DFT results

[r2SCAN+D4] LaO [I-43m, no. 217]: DOS near EF (about ±0.2 eV) = 0.685 states/eV per atom
[DFT (LDA)] Ir2CuZn5 [I4/mmm], on the lattice of Ni2CuZn5: DOS near EF (about ±0.2 eV) = 0.368 states/eV per atom